Relaxed structures from a DFT study of these cases:
- a Si vacancy with added 3 H near the interface of Si3N4 on Si(001)
- a Si vacancy near the interface of Si3N4 on Si(001)

They can include metastable forms and reference structures, such as a clean host or a free molecule. Learned potentials proposed many of the starting structures, and made any amorphous part.

A periodic cell (H21N72Si162, charge +2, net moment 1 μB), relaxed in r2SCAN:
255
Lattice="11.5491 0 0 0 11.5491 0 0.5542 0.4135 28.1478" pbc="T T T"
N 6.821 3.529 0.025
N 11.37 5.054 0.09
Si 6.561 8.953 0.058
N 6.542 10.639 0.127
H 0.052 6.023 0.279
N 4.008 3.984 0.442
N 4.135 0.228 0.552
Si 9.707 0.452 0.805
Si 9.744 8.454 0.935
Si 9.906 4.545 0.992
Si 2.455 3.496 1.142
Si 5.605 3.807 1.214
Si 2.527 11.533 1.228
Si 2.806 7.717 1.347
Si 5.618 11.416 1.412
Si 5.207 7.823 1.56
Si 9.958 2.351 2.237
Si 2.107 5.661 2.376
Si 9.762 6.371 2.393
Si 5.873 5.793 2.535
Si 9.641 10.172 2.479
Si 5.966 1.914 2.58
Si 2.153 9.636 2.581
Si 2.253 1.815 2.695
Si 5.706 9.671 2.937
Si 8.018 2.127 3.738
Si 0.164 6.014 3.742
Si 0.192 2.113 3.811
Si 7.868 6.013 3.801
Si 0.093 9.842 3.794
Si 3.954 5.739 3.916
Si 7.825 9.804 3.958
Si 4.125 1.899 4.065
Si 3.831 9.698 4.235
Si 0.159 0.181 5.222
Si 7.889 0.224 5.242
Si 7.925 4.029 5.152
Si 0.169 4.055 5.158
Si 0.153 7.88 5.186
Si 4.035 3.885 5.326
Si 3.938 7.661 5.349
Si 7.841 7.845 5.274
Si 3.993 0.085 5.507
Si 9.801 0.119 6.635
Si 2.06 3.966 6.606
Si 6.008 3.969 6.591
Si 9.815 3.978 6.578
Si 5.92 7.776 6.643
Si 9.793 7.793 6.606
Si 2.01 0.143 6.719
Si 6.002 0.131 6.703
Si 2.014 7.783 6.656
Si 2.045 2.082 8.033
Si 5.965 2.084 8.016
Si 9.803 2.058 7.997
Si 2.053 5.861 8.007
Si 5.961 5.854 8.007
Si 9.8 5.867 7.998
Si 2.064 9.706 8.011
Si 5.956 9.702 8.005
Si 9.794 9.707 7.999
Si 4.005 5.859 9.347
Si 7.872 2.047 9.384
Si 4.01 2.064 9.359
Si 11.707 2.054 9.415
Si 7.873 5.83 9.384
Si 11.714 5.836 9.393
Si 4.012 9.699 9.352
Si 7.86 9.668 9.381
Si 11.717 9.669 9.392
Si 4.021 7.763 10.74
Si 4.015 11.639 10.672
Si 7.821 11.632 10.694
Si 11.743 11.622 10.704
Si 7.881 3.935 10.815
Si 3.998 3.97 10.76
Si 11.736 3.961 10.815
Si 7.842 7.735 10.762
Si 11.737 7.736 10.782
Si 9.778 11.641 11.972
Si 5.902 3.906 12.145
Si 9.78 7.716 12.095
Si 2.135 11.621 12.071
Si 5.889 11.578 12.088
Si 2.12 3.956 12.203
Si 9.832 3.958 12.182
Si 2.132 7.717 12.165
Si 5.912 7.688 12.158
Si 9.743 9.728 13.292
Si 9.83 1.941 13.397
Si 5.821 1.939 13.456
Si 2.139 1.962 13.478
Si 5.919 9.633 13.48
Si 2.15 9.7 13.451
Si 5.902 5.771 13.605
Si 9.812 5.885 13.592
Si 2.183 5.846 13.675
Si 7.842 1.932 14.596
Si 11.655 9.825 14.569
Si 7.915 9.658 14.735
Si 11.754 1.977 14.779
Si 7.848 5.769 14.945
Si 4.027 9.558 14.931
Si 3.953 1.884 14.983
Si 11.76 6.025 14.977
Si 4.091 5.673 15.195
Si 7.86 11.637 15.984
Si 7.821 3.686 16.104
Si 11.631 3.922 16.054
Si 7.982 7.782 16.169
Si 11.733 8.164 16.165
Si 3.97 11.449 16.328
Si 4.373 7.684 16.491
H 2.391 8.715 16.511
Si 3.959 3.609 16.638
Si 11.824 0.795 16.844
N 1.584 8.932 17.129
Si 9.751 3.225 17.326
Si 1.851 10.77 17.345
Si 9.826 8.268 17.44
H 9.62 9.765 17.368
Si 9.576 0.716 17.453
Si 6.061 11.575 17.492
Si 6.293 8.394 17.616
Si 6.153 3.142 17.681
Si 1.672 3.41 17.673
H 0.975 6.809 17.856
N 3.622 7.511 18.109
N 0.997 1.809 18.255
N 6.225 10.028 18.305
N 6.294 1.474 18.499
Si 1.974 7.662 18.579
N 9.787 4.117 18.879
N 1.319 4.598 18.915
N 6.652 4.28 18.952
N 6.165 7.318 18.98
H 6.931 10.059 19.052
N 4.094 5.155 19.385
Si 4.592 6.819 19.383
H 6.989 6.971 19.451
H 3.322 9.49 19.502
Si 9.893 11.13 19.5
Si 1.267 10.388 19.571
Si 8.222 4.095 19.688
Si 11.318 4.397 19.746
Si 9.853 8.675 19.73
N 11.204 9.852 19.661
Si 0.512 1.551 19.916
N 2.433 9.15 19.869
Si 2.465 5.2 20.075
Si 6.444 1.704 20.236
Si 5.373 4.308 20.181
N 1.829 6.824 20.163
N 8.763 10.035 20.177
N 10.55 0.857 20.395
H 9.869 1.586 20.621
N 7.855 2.632 20.631
N 11.949 3.032 20.622
N 5.117 2.727 20.695
H 4.133 10.73 20.833
N 1.43 11.671 20.874
N 9.202 7.749 21.033
N 8.38 5.07 21.117
N 4.237 7.269 21.101
H 6.082 8.731 21.06
Si 2.678 7.944 21.174
N 10.99 5.205 21.276
H 0.584 11.433 21.41
N 6.037 0.622 21.543
N 2.912 4.671 21.704
N 5.714 5.129 21.668
H 6.533 5.722 21.708
Si 9.576 6.179 21.73
Si 8.305 9.215 21.659
N 6.585 9.274 21.759
N 3.998 10.593 21.836
Si 8.288 3.611 22.018
Si 11.224 3.595 22.04
Si 4.924 1.87 22.174
Si 4.243 5.834 22.171
N 3.179 1.753 22.284
Si 5.722 10.65 22.331
Si 2.716 11.667 22.29
N 9.787 2.845 22.403
H 11.421 8.891 22.475
Si 2.48 3.3 22.731
N 2.27 8.308 22.749
H 10.88 0.37 22.85
N 11.21 8.01 22.93
N 0.821 3.127 23.171
N 8.929 9.556 23.264
N 9.29 6.414 23.46
N 7.963 3.825 23.724
Si 1.089 7.527 23.702
N 5.432 2.074 23.827
Si 9.786 8.09 23.847
N 2.103 10.981 23.753
N 10.87 11.574 23.809
N 8.226 0.988 23.873
Si 9.104 2.462 23.93
N 4.185 6.088 23.878
N 1.366 5.905 23.991
N 6.061 10.878 24.021
Si 2.641 9.34 24.119
H 4.39 7.963 24.152
Si 9.209 11.11 24.206
N 3.105 3.653 24.267
Si 6.592 0.933 24.474
Si 8.364 5.335 24.513
H 0.583 5.444 24.456
N 4.269 8.915 24.498
Si 2.804 5.313 24.713
Si 12.001 2.841 24.807
Si 0.787 11.633 24.763
N 7.027 6.335 24.88
Si 4.435 2.87 25.043
Si 5.458 5.727 24.993
N 10.303 2.571 25.061
N 1.398 8.528 25.098
Si 5.516 9.794 25.258
N 1.294 1.571 25.504
N 10.114 8.431 25.535
N 5.197 4.221 25.754
N 11.949 4.195 25.846
N 8.806 10.858 25.87
N 9.088 4.89 26.034
N 11.923 10.747 26.104
N 6.567 1.04 26.207
Si 11.698 9.066 26.178
N 3.909 1.792 26.287
Si 10.326 3.775 26.252
N 6.97 8.863 26.269
Si 6.754 7.108 26.447
Si 8.82 9.241 26.355
N 2.785 5.41 26.453
N 5.156 6.598 26.541
N 4.695 10.611 26.474
Si 2.293 1.77 26.936
Si 5.006 0.666 26.981
H 3.986 10.08 26.964
Si 7.989 0.406 27.055
Si 1.399 4.638 27.142
Si 4.414 5.131 27.055
H 10.349 3.272 27.624
Si 8.55 5.081 27.703
N 7.761 6.586 27.691
Si 11.997 11.088 27.798
N 9.031 1.346 27.91
N 2.037 3.237 27.912
N 11.619 9.248 27.956
N 2.025 11.922 27.971
H 7.726 2.978 28.133
H 8.351 7.308 28.095
H 2.977 8.293 28.061
N 8.845 8.999 28.055

A periodic cell (H21N72Si162, charge +2, net moment 1 μB), relaxed in r2SCAN:
255
Lattice="11.5491 0 0 0 11.5491 0 0.5542 0.4135 28.1478" pbc="T T T"
N 6.815 3.537 0.021
N 11.364 5.067 0.094
Si 6.557 8.959 0.058
N 6.537 10.646 0.129
H 0.039 6.038 0.282
N 4.004 3.994 0.437
N 4.13 0.246 0.552
Si 9.704 0.453 0.812
Si 9.748 8.456 0.93
Si 9.901 4.551 0.993
Si 2.452 3.507 1.142
Si 5.6 3.813 1.212
Si 2.522 11.542 1.227
Si 2.805 7.722 1.345
Si 5.611 11.423 1.412
Si 5.206 7.827 1.56
Si 9.956 2.354 2.238
Si 2.106 5.667 2.377
Si 9.759 6.375 2.395
Si 5.871 5.797 2.535
Si 9.641 10.17 2.48
Si 5.964 1.919 2.579
Si 2.153 9.641 2.579
Si 2.251 1.823 2.694
Si 5.702 9.676 2.937
Si 8.015 2.128 3.738
Si 0.163 6.014 3.743
Si 0.19 2.115 3.812
Si 7.866 6.013 3.803
Si 0.093 9.842 3.795
Si 3.954 5.739 3.917
Si 7.824 9.802 3.957
Si 4.124 1.901 4.064
Si 3.829 9.698 4.236
Si 0.16 0.181 5.223
Si 7.89 0.222 5.241
Si 7.925 4.028 5.154
Si 0.169 4.056 5.16
Si 0.153 7.879 5.187
Si 4.036 3.885 5.329
Si 7.84 7.843 5.276
Si 3.939 7.66 5.351
Si 3.994 0.085 5.506
Si 9.802 0.116 6.634
Si 2.061 3.963 6.607
Si 6.01 3.965 6.595
Si 9.815 3.975 6.579
Si 5.921 7.771 6.647
Si 9.792 7.789 6.607
Si 2.011 0.14 6.719
Si 6.003 0.126 6.702
Si 2.015 7.779 6.657
Si 2.048 2.077 8.035
Si 5.969 2.075 8.018
Si 9.805 2.055 7.997
Si 5.964 5.848 8.014
Si 2.055 5.856 8.011
Si 9.801 5.862 8.001
Si 2.066 9.702 8.011
Si 5.958 9.698 8.007
Si 9.795 9.703 7.999
Si 7.877 2.038 9.387
Si 11.709 2.046 9.415
Si 4.015 2.055 9.36
Si 7.877 5.821 9.394
Si 11.714 5.827 9.395
Si 4.007 5.851 9.351
Si 4.014 9.691 9.353
Si 7.863 9.662 9.383
Si 11.719 9.662 9.391
Si 4.024 7.755 10.742
Si 4.02 11.63 10.673
Si 7.83 11.624 10.699
Si 11.747 11.614 10.703
Si 7.881 3.921 10.824
Si 4.004 3.958 10.764
Si 11.74 3.951 10.816
Si 7.847 7.73 10.768
Si 11.739 7.728 10.781
Si 9.789 11.622 11.981
Si 9.787 7.708 12.1
Si 2.137 11.606 12.07
Si 5.896 11.571 12.085
Si 2.126 3.939 12.204
Si 5.902 3.899 12.159
Si 9.837 3.937 12.184
Si 2.132 7.702 12.163
Si 5.916 7.684 12.161
Si 9.767 9.714 13.314
Si 9.846 1.92 13.407
Si 2.154 9.684 13.448
Si 2.143 1.944 13.48
Si 5.816 1.924 13.465
Si 5.914 9.632 13.476
Si 5.898 5.771 13.617
Si 9.815 5.865 13.583
Si 2.194 5.829 13.669
Si 7.848 1.923 14.589
Si 11.681 9.807 14.603
Si 7.916 9.653 14.726
Si 11.772 1.923 14.802
Si 7.857 5.766 14.943
Si 4.022 9.554 14.917
Si 3.944 1.858 14.998
Si 11.764 5.988 14.952
Si 4.087 5.692 15.213
Si 7.841 11.627 15.978
Si 7.819 3.679 16.096
Si 11.644 3.89 16.051
Si 7.972 7.787 16.168
Si 11.791 8.11 16.16
Si 3.936 11.408 16.344
Si 4.374 7.752 16.462
Si 3.953 3.603 16.634
Si 0.332 0.715 16.87
Si 9.752 3.228 17.312
N 1.414 8.804 17.321
Si 1.823 10.55 17.318
Si 9.596 0.718 17.398
Si 9.856 8.216 17.389
H 9.792 9.738 17.417
H 1.424 6.39 17.457
Si 6.04 11.57 17.489
Si 6.299 8.4 17.604
Si 6.144 3.14 17.669
Si 1.673 3.376 17.685
N 3.691 7.617 18.113
N 1.008 1.768 18.263
Si 1.999 7.464 18.285
N 6.252 10.03 18.292
N 6.283 1.475 18.49
N 9.777 4.114 18.869
N 6.643 4.288 18.936
N 1.309 4.555 18.937
N 6.189 7.336 18.986
H 6.948 10.067 19.044
N 4.084 5.186 19.346
H 3.386 9.28 19.334
Si 4.61 6.848 19.375
H 7.013 6.94 19.412
Si 9.815 11.18 19.452
Si 1.443 10.395 19.59
Si 8.209 4.093 19.675
Si 11.304 4.375 19.744
Si 9.795 8.607 19.679
Si 0.513 1.529 19.919
N 11.271 9.827 19.862
Si 2.454 5.248 20.034
N 1.817 6.916 19.98
N 2.702 9.394 20.083
N 8.785 10.01 20.149
Si 6.424 1.717 20.223
Si 5.354 4.327 20.157
N 10.537 0.826 20.395
N 7.843 2.633 20.616
N 11.907 3.006 20.622
H 9.895 1.564 20.703
N 5.1 2.748 20.677
H 11.155 9.966 20.873
N 1.446 11.711 20.896
N 9.17 7.734 21.017
H 6.096 8.842 20.973
N 8.367 5.064 21.108
N 4.201 7.262 21.078
Si 2.664 7.991 21.089
H 3.86 10.248 21.115
N 10.982 5.206 21.267
N 6.042 0.659 21.548
H 0.612 11.498 21.453
N 2.872 4.732 21.68
N 5.687 5.143 21.651
H 6.509 5.731 21.7
Si 9.559 6.168 21.721
Si 8.291 9.213 21.654
N 6.578 9.32 21.732
Si 8.273 3.604 22.007
Si 11.207 3.594 22.037
N 4.017 10.642 22.046
Si 4.923 1.901 22.169
Si 4.22 5.863 22.158
N 3.179 1.809 22.29
Si 5.732 10.699 22.349
Si 2.727 11.727 22.339
N 9.772 2.833 22.393
H 11.434 8.983 22.626
Si 2.466 3.348 22.718
N 2.248 8.323 22.692
H 10.846 0.438 22.871
N 11.2 8.041 22.925
N 0.811 3.153 23.167
N 8.922 9.561 23.248
N 9.289 6.42 23.449
N 7.958 3.838 23.713
Si 1.093 7.551 23.683
N 5.423 2.085 23.83
Si 9.778 8.093 23.849
N 2.056 11.025 23.766
N 10.843 11.586 23.807
N 8.217 1.008 23.88
Si 9.095 2.477 23.931
N 4.177 6.111 23.87
N 1.357 5.929 23.991
N 6.097 10.887 24.039
Si 2.648 9.383 24.055
H 4.369 7.972 24.179
Si 9.184 11.122 24.206
N 3.095 3.686 24.256
Si 6.586 0.952 24.489
Si 8.356 5.346 24.508
H 0.575 5.481 24.471
N 4.25 8.926 24.522
Si 2.796 5.343 24.714
Si 12 2.87 24.806
Si 0.754 11.658 24.775
N 7.022 6.35 24.873
Si 4.42 2.89 25.036
Si 5.45 5.745 24.985
N 10.301 2.598 25.05
N 1.394 8.569 25.059
Si 5.506 9.809 25.258
N 1.275 1.594 25.512
N 10.106 8.442 25.53
N 5.188 4.238 25.744
N 11.943 4.222 25.845
N 8.79 10.866 25.868
N 9.079 4.902 26.029
N 11.893 10.766 26.11
N 6.562 1.068 26.22
Si 10.322 3.793 26.25
Si 11.702 9.081 26.162
N 3.896 1.812 26.284
N 6.965 8.871 26.273
Si 6.75 7.119 26.445
Si 8.814 9.249 26.357
N 2.779 5.428 26.454
N 5.152 6.61 26.537
N 4.695 10.636 26.474
Si 2.281 1.785 26.938
H 3.96 10.116 26.936
Si 4.998 0.69 26.981
Si 7.981 0.416 27.06
Si 1.394 4.656 27.145
Si 4.41 5.144 27.051
H 10.343 3.275 27.616
Si 8.544 5.09 27.702
N 7.755 6.594 27.689
Si 11.99 11.092 27.804
N 9.034 1.349 27.91
N 2.029 3.253 27.913
N 11.624 9.247 27.948
N 2.018 11.932 27.969
H 7.719 2.986 28.128
H 8.345 7.316 28.094
H 2.979 8.296 28.059
N 8.844 9.007 28.055

A periodic cell (H21N72Si162, charge +1), relaxed in r2SCAN:
255
Lattice="11.5491 0 0 0 11.5491 0 0.5542 0.4135 28.1478" pbc="T T T"
N 6.825 3.54 0.024
Si 6.561 8.961 0.046
N 11.372 5.062 0.093
N 6.545 10.648 0.127
H 0.049 6.033 0.277
N 4.008 3.986 0.444
N 4.135 0.237 0.555
Si 9.705 0.46 0.804
Si 9.741 8.465 0.933
Si 9.902 4.556 0.987
Si 2.454 3.501 1.142
Si 5.606 3.813 1.211
Si 2.526 11.538 1.226
Si 2.804 7.722 1.341
Si 5.619 11.421 1.41
Si 5.207 7.831 1.551
Si 9.954 2.358 2.235
Si 2.103 5.666 2.371
Si 9.757 6.379 2.39
Si 5.868 5.801 2.529
Si 9.635 10.18 2.478
Si 5.964 1.919 2.578
Si 2.149 9.641 2.575
Si 2.249 1.818 2.694
Si 5.701 9.676 2.933
Si 8.013 2.132 3.738
Si 0.159 6.018 3.737
Si 0.187 2.117 3.809
Si 7.862 6.017 3.797
Si 0.088 9.846 3.789
Si 3.949 5.743 3.91
Si 7.82 9.809 3.954
Si 4.121 1.902 4.062
Si 3.825 9.704 4.228
Si 0.153 0.183 5.22
Si 7.882 0.226 5.242
Si 7.915 4.034 5.15
Si 0.16 4.059 5.155
Si 0.146 7.885 5.18
Si 4.025 3.888 5.32
Si 3.93 7.667 5.339
Si 7.835 7.85 5.268
Si 3.987 0.087 5.505
Si 9.794 0.12 6.633
Si 2.051 3.969 6.602
Si 5.995 3.971 6.587
Si 9.805 3.982 6.575
Si 2.007 7.788 6.648
Si 5.91 7.782 6.63
Si 9.785 7.797 6.599
Si 2.003 0.143 6.718
Si 5.995 0.129 6.705
Si 2.033 2.083 8.03
Si 5.953 2.084 8.015
Si 9.791 2.061 7.992
Si 2.042 5.867 7.999
Si 5.942 5.863 7.991
Si 9.788 5.873 7.992
Si 2.056 9.705 8.011
Si 5.948 9.697 8.005
Si 9.785 9.706 7.997
Si 3.993 5.872 9.338
Si 7.861 2.046 9.383
Si 3.997 2.063 9.357
Si 11.694 2.055 9.411
Si 7.848 5.84 9.363
Si 11.703 5.844 9.384
Si 4.004 9.693 9.353
Si 7.853 9.66 9.383
Si 11.707 9.664 9.391
Si 3.991 3.981 10.742
Si 4 11.633 10.67
Si 7.804 11.626 10.69
Si 11.727 11.62 10.696
Si 7.859 3.953 10.79
Si 11.727 3.969 10.8
Si 7.833 7.722 10.766
Si 11.723 7.732 10.788
Si 4 7.76 10.752
Si 9.762 11.624 11.964
Si 5.889 3.915 12.132
Si 9.807 3.992 12.145
Si 9.766 7.694 12.108
Si 2.117 11.608 12.066
Si 5.871 11.579 12.088
Si 2.119 3.974 12.181
Si 2.111 7.725 12.185
Si 5.899 7.692 12.161
Si 9.801 1.975 13.32
Si 9.695 9.698 13.283
Si 2.145 1.975 13.429
Si 5.808 1.95 13.446
Si 5.873 9.637 13.486
Si 2.087 9.701 13.473
Si 5.915 5.771 13.601
Si 9.837 5.865 13.629
Si 2.182 5.837 13.684
Si 7.839 1.939 14.567
Si 11.568 9.767 14.618
Si 11.731 1.977 14.66
Si 7.867 9.662 14.733
Si 3.976 9.572 14.943
Si 3.939 1.897 14.972
Si 7.857 5.758 14.953
Si 11.796 5.928 15.056
Si 4.107 5.699 15.18
Si 11.521 11.648 16.027
Si 7.803 11.657 15.972
Si 7.877 3.667 16.104
Si 11.729 3.777 16.13
Si 7.942 7.781 16.163
Si 11.75 8.092 16.225
Si 3.905 11.472 16.338
Si 4.313 7.696 16.517
H 2.394 8.771 16.524
Si 4.018 3.65 16.607
N 1.572 8.968 17.12
Si 9.632 0.661 17.341
Si 9.811 3.156 17.325
H 9.581 9.753 17.305
Si 1.731 10.818 17.317
Si 9.795 8.263 17.427
Si 6.019 11.594 17.486
Si 6.25 8.408 17.608
Si 6.19 3.151 17.674
Si 1.841 3.427 17.758
H 0.753 7.065 18.129
N 3.546 7.461 18.1
N 6.249 10.047 18.267
H 2.439 1.23 18.451
N 6.291 1.486 18.499
N 1.709 1.893 18.685
Si 1.953 7.768 18.717
N 9.811 4.08 18.873
N 6.672 4.289 18.946
N 1.325 4.646 18.904
N 6.121 7.333 18.966
H 6.962 10.086 19.008
N 4.108 5.154 19.402
Si 4.547 6.84 19.39
Si 9.946 11.166 19.45
H 6.943 7.006 19.454
N 11.184 9.885 19.614
Si 1.282 10.346 19.582
Si 8.242 4.096 19.674
Si 11.34 4.418 19.741
Si 9.84 8.722 19.707
N 2.328 9.115 19.908
Si 0.71 1.556 20.063
Si 2.482 5.194 20.102
Si 6.448 1.714 20.237
Si 5.394 4.327 20.186
N 1.877 6.78 20.238
N 8.777 10.109 20.171
N 10.655 0.924 20.265
H 9.991 1.68 20.434
N 7.865 2.639 20.626
N 0.41 3.072 20.645
N 5.132 2.746 20.703
H 3.964 10.342 20.896
N 9.201 7.792 21.02
N 1.446 11.63 20.957
N 8.39 5.086 21.095
N 4.253 7.292 21.122
H 6.083 8.717 21.083
Si 2.674 7.985 21.174
N 10.985 5.238 21.268
N 6.037 0.634 21.546
H 0.602 11.349 21.471
Si 8.316 9.262 21.638
N 2.942 4.649 21.723
N 5.737 5.144 21.679
H 6.531 5.771 21.695
Si 9.572 6.213 21.707
N 6.598 9.292 21.749
N 4.003 10.553 21.895
Si 8.291 3.631 22.005
Si 11.221 3.636 22.045
Si 4.927 1.881 22.17
Si 4.253 5.851 22.168
N 3.184 1.741 22.297
Si 5.72 10.658 22.313
Si 2.737 11.642 22.32
N 9.791 2.868 22.402
H 11.441 8.883 22.443
Si 2.488 3.297 22.741
N 2.297 8.307 22.783
H 10.885 0.439 22.869
N 11.222 8.022 22.93
N 0.82 3.14 23.175
N 8.939 9.586 23.255
N 9.279 6.443 23.443
N 7.962 3.849 23.714
Si 1.101 7.537 23.705
N 5.434 2.086 23.83
Si 9.789 8.115 23.831
N 2.119 10.987 23.798
N 10.878 11.599 23.811
N 8.228 1.006 23.874
Si 9.101 2.485 23.923
N 4.19 6.085 23.884
N 1.365 5.911 23.999
N 6.059 10.887 24.015
Si 2.655 9.339 24.136
H 4.403 7.968 24.166
Si 9.215 11.13 24.2
N 3.098 3.651 24.286
Si 6.591 0.941 24.468
Si 8.364 5.359 24.498
H 0.582 5.456 24.467
N 4.273 8.903 24.549
Si 2.805 5.317 24.711
Si 11.998 2.851 24.808
Si 0.792 11.641 24.772
N 7.025 6.35 24.882
Si 4.438 2.877 25.046
Si 5.459 5.731 24.995
N 10.297 2.587 25.059
N 1.396 8.529 25.115
Si 5.52 9.808 25.257
N 1.286 1.582 25.516
N 10.111 8.442 25.528
N 5.203 4.224 25.761
N 11.947 4.203 25.852
N 8.806 10.871 25.866
N 9.088 4.912 26.025
N 11.908 10.756 26.109
N 6.568 1.049 26.206
Si 10.322 3.792 26.246
Si 11.697 9.072 26.176
N 3.909 1.8 26.294
N 6.974 8.874 26.272
Si 8.822 9.253 26.348
Si 6.753 7.117 26.447
N 2.787 5.414 26.457
N 4.707 10.621 26.482
N 5.16 6.599 26.551
Si 2.292 1.779 26.937
Si 7.989 0.415 27.05
Si 5.009 0.676 26.981
H 3.986 10.091 26.954
Si 1.4 4.647 27.143
Si 4.415 5.134 27.056
H 10.33 3.285 27.618
Si 8.55 5.095 27.695
N 7.76 6.599 27.695
Si 11.994 11.094 27.799
N 9.029 1.355 27.91
N 2.034 3.244 27.917
N 11.619 9.254 27.96
N 2.022 11.929 27.971
H 7.729 2.989 28.128
H 8.359 7.32 28.086
H 2.975 8.3 28.056
N 8.847 9.01 28.05
